Calculations on an ordered monolayer of the alkene C10H20 (Si-H* + R-CH=CH2 → Si-CH2CH2R*, R = octyl) on (110)-oriented silicon passivated with one hydrogen atom on each topmost atom with r²SCAN+rVV10 on rev-vdW-DF2 geometries (remark: this kind of calculation missed its lab check) yield a molecular surface concentration (3.19 or 4.79, whichever has the lower energy per molecule) of 3.19 molecules/nm².
With optB88-vdW on rev-vdW-DF2 geometries, we obtain for an ordered monolayer of the alcohol C12H26O (R-OH → RO* + ½ H2, R = dodecyl) on Ta(110) (clean surface) (remark: this kind of calculation missed its lab check) a grafting density σ with minimum energy per molecule (σ = 3.72, 4.35 or 5.21) of 3.72 molecules/nm².
Calculations on an ordered monolayer of the sulfonic acid C18H38O3S (R-SO3H → RSO3* + ½ H2, R = octadecyl) on bare Al(111) with optB88-vdW on rev-vdW-DF2 geometries (remark: this kind of calculation missed its lab check) yield a grafting density σ with minimum energy per molecule (σ = 3.63, 4.15 or 4.84) of 3.63 molecules/nm².
With r²SCAN+rVV10 on rev-vdW-DF2 geometries, we obtain for an ordered monolayer of the phosphonic acid C6H6F9O3P (R-PO(OH)2 → RPO3H* + H*, R = 1H,1H,2H,2H-perfluorohexyl, H* on a surface anion) on bare rutile TiO2(110) (remark: this kind of calculation missed its lab check; sensitive to the slab's thickness; at one density or more, protons moved, so the layer isn't quite the equation's product) a grafting density σ with minimum energy per molecule (σ = 2.09, 2.61 or 3.49) of 2.09 molecules/nm².
With optB88-vdW on rev-vdW-DF2 geometries, we obtain for an ordered monolayer of the amine C10H6F17N (R-NH2 → RNH2*, R = 1H,1H,2H,2H-perfluorodecyl) on bare tetragonal SrTiO3(001), SrO-ended (remark: this kind of calculation missed its lab check) a grafting density σ with minimum energy per molecule (σ = 1.65, 2.2 or 3.3) of 1.65 molecules/nm².
With BEEF-vdW on rev-vdW-DF2 geometries, we obtain for an ordered monolayer of the thiol C11H24OS (R-SH → RS* + H*, R = 11-hydroxyundecyl, H* on a surface anion) on uncovered (10-10) surface of hexagonal wurtzite-type ZnO (remark: this kind of calculation missed its lab check) a grafting density σ with minimum energy per molecule (σ = 2.98, 3.98 or 4.47) of 2.98 molecules/nm².
With rev-vdW-DF2, we obtain for an ordered monolayer of the carboxylic acid C7H6O2 (R-COOH → RCOO* + H*, R = phenyl, H* on a surface anion) on pristine (100) face of MgO (remark: this kind of calculation missed its lab check) a grafting density σ with minimum energy per molecule (σ = 3.25, 3.79 or 4.55) of 3.79 molecules/nm².
Calculations on an ordered monolayer of the carboxylic acid C19H38O2 (R-COOH → RCOO* + ½ H2, R = octadecyl) on Pd(111) (clean surface) with optB88-vdW on rev-vdW-DF2 geometries (remark: this kind of calculation missed its lab check; r2SCAN+rVV10's magnetism here may be an artefact) yield a grafting density σ with minimum energy per molecule (σ = 3.81, 4.36 or 5.09) of 4.36 molecules/nm².
Calculations on an ordered monolayer of the carboxylic acid C5H10O2 (R-COOH → RCOO* + ½ H2, R = butyl) on pristine (100) face of TiC with optB88-vdW on rev-vdW-DF2 geometries (remark: this kind of calculation missed its lab check) yield a grafting density σ with minimum energy per molecule (σ = 3.57, 4.29 or 5.36) of 3.57 molecules/nm².
Calculations on an ordered monolayer of the aminosilane C15H35NOSi (O-H* + R-SiMe2(NMe2) → O-SiMe2R* + HNMe2, R = 11-hydroxyundecyl) on 4H-SiC(0001), with one OH on each top Si atom with rev-vdW-DF2 (remark: this kind of calculation missed its lab check; on the hexagonally stacked one of this polytype's two terraces; at one density or more, the reference surface relaxed to a lower form) yield a grafting density σ with minimum energy per molecule (σ = 2.04, 2.44 or 3.05) of 2.04 molecules/nm².
With r²SCAN+rVV10 on rev-vdW-DF2 geometries, we obtain for an ordered monolayer of the thiol C4H10S (R-SH → RS* + ½ H2, R = butyl) on Re(0001) (clean surface) (remark: this kind of calculation missed its lab check) a grafting density σ with minimum energy per molecule (σ = 3.81, 4.36 or 5.08) of 3.81 molecules/nm².
Calculations on an ordered monolayer of the amine C12H27N (R-NH2 → RNH2*, R = dodecyl) on Ir(111) (clean surface) with rev-vdW-DF2 (remark: this kind of calculation missed its lab check) yield a grafting density σ with minimum energy per molecule (σ = 3.93, 4.49 or 5.24) of 3.93 molecules/nm².
With optB88-vdW on rev-vdW-DF2 geometries, we obtain for an ordered monolayer of the sulfonic acid C18H38O3S (R-SO3H → RSO3* + H*, R = octadecyl, H* on a surface anion) on bare α-Al2O3(1-102) (remark: this kind of calculation missed its lab check) a molecular surface concentration (2.74 or 4.11, whichever has the lower energy per molecule) of 4.11 molecules/nm².
With rev-vdW-DF2, we obtain for an ordered monolayer of the amine C18H39N (R-NH2 → RNH2*, R = octadecyl) on bare WC(0001), ending in W (remark: this kind of calculation missed its lab check) a grafting density σ with minimum energy per molecule (σ = 3.9, 4.55 or 5.47) of 3.90 molecules/nm².
With r²SCAN+rVV10 on rev-vdW-DF2 geometries, we obtain for an ordered monolayer of the phosphonic acid C11H25O4P (R-PO(OH)2 → RPO3H* + ½ H2, R = 11-hydroxyundecyl) on pristine (110) face of RuAl (remark: this kind of calculation missed its lab check; r2SCAN+rVV10's magnetism here may be an artefact) a molecular surface concentration (3.19 or 3.99, whichever has the lower energy per molecule) of 3.19 molecules/nm².
With optB88-vdW on rev-vdW-DF2 geometries, we obtain for an ordered monolayer of the sulfonic acid C6H6O3S (R-SO3H → RSO3* + ½ H2, R = phenyl) on Au(111) (clean surface) (remark: this kind of calculation missed its lab check; without the herringbone reconstruction) a grafting density σ with minimum energy per molecule (σ = 3.43, 3.92 or 4.58) of 4.58 molecules/nm².